Simulation summary

crystal & space group & system & method & remark & result \\
\hline
diamond cubic Si & Fd-3m & B on Si's site next to Pt on Si's site, charge +1, C3v symmetry, local vibrational mode: the only one, 2-fold degenerate & DFT (r2SCAN) & - & mode kinetic energy fraction on the defect B 0.78; mode KE fraction on one Si at 2.08 Å from defect B (max. of 3 values) 0.07; 2nd highest kinetic energy distribution (KED) fraction among the 3 silicon atoms 2.08 Å from the defect's boron 0.07; mode KE fraction on one Si at 2.08 Å from defect B (3rd highest of 3 values) 0.06 \\
a-InGaZnO4 obtained at a quenching rate of 3 K ps⁻¹ & - & In atom (bonded to 5 O; 3.03 Å from the defect) at interstitial H (charge +1; as a hydroxyl; nearest metals Ga at 2.3 Å, Ga at 2.7 Å, In at 2.8 Å, Zn at 2.9 Å and In at 3.0 Å) & HSE06 on r2SCAN geometries & such values missed their lab check, which had only other elements; a learned potential made the glass; includes a lasting rearrangement of the glass & ¹¹⁵In NQCC (C_Q) 138 MHz \\